DFT results

1. NbW2S5Te (Cm), sheet, 1 layer: r2SCAN+D3(BJ) mean nearest-neighbour (NN) spacing 2.446 Å, thickness d from the bottommost to the topmost atom 3.538 Å, cell length a 3.300 Å, b 17.07 Å
2. zirconium rhenium selenide (ZrReSe<sub>4</sub>) (C2/m, no. 12), 2D slab, 2 layers: r2SCAN+rVV10 mean nearest-neighbour (NN) spacing 2.550 Å, thickness d from the bottommost to the topmost atom 10.14 Å, mean interlayer distance 6.407 Å
3. Zr3TiN4 (I4/mmm), (100) surface, 4.5 Å film: r²SCAN mean nearest-neighbour (NN) spacing 2.170 Å, geometric slab thickness excluding atomic radii 2.447 Å, shortest nearest-neighbor distance 2.115 Å
4. intermetallic Fe<sub>4</sub>CoGa(110) surface (P4/mmm, no. 123), 8.1 Å film: r²SCAN mean nearest-neighbour (NN) spacing 2.416 Å, geometric slab thickness excluding atomic radii 7.166 Å, shortest nearest-neighbor distance 2.362 Å